DFT results

Task: estimate the PBEsol+D3(BJ) result for Mg3Cs3BrCl8 (Cm, No. 8).
Answer: directionally averaged hole effective mass (harmonic mean) 1.290 m₀ and mixing energy relative to CsMgCl3 and CsMgBr3 in the R-3m structure 1.087 meV atom⁻¹

Q: What does r²SCAN give for the (010) face of TiSi2-type TiGe2 (10.7 Å film)?
A: The surface energy is 1.33 J/m².